compound & space group & system & functional & remark & mean distance from the Hf site to its 4 nearest neighbours [Å] \\
\hline
HfSiO$_{4}$ (hafnium silicate) & F$\bar{4}$3m, no. 216 & on the lattice of GeSiO4 & GGA-PBE & - & 1.817 \\
Sc$_{2}$HfSiO$_{7}$ & Cm, no. 8 & - & GGA-PBEsol & - & 1.953 \\
HfGe$_{2}$SiO$_{8}$ & C2, no. 5 & - & GGA-PBE & - & 1.946 \\
HfSiN2O & Cm & - & GGA-PBE & - & 2.062 \\
GeHf$_{2}$O$_{6}$ & C2, no. 5 & - & GGA-PBE & - & 1.955 \\
HfGeSiO$_{6}$ & P2, no. 3 & - & GGA-PBE & - & 1.939 \\
GeHf$_{5}$N$_{8}$ & Pm, no. 6 & - & GGA-PBE & - & 2.069 \\
GeHf$_{2}$N$_{4}$ & Pm, no. 6 & - & GGA-PBEsol & - & 2.043 \\
HfSi$_{3}$O$_{8}$ & R3m, no. 160 & on the lattice of GeSi3O8 & GGA-PBEsol & doubtful & 1.853 \\
Zr$_{6}$HfGeO$_{16}$ & C2, no. 5 & - & GGA-PBE & - & 2.010 \\
HfSi3C3Sn & Cm & - & GGA-PBEsol & - & 2.349 \\
Hf3Si3N8 & Pm & - & GGA-PBEsol & - & 2.006 \\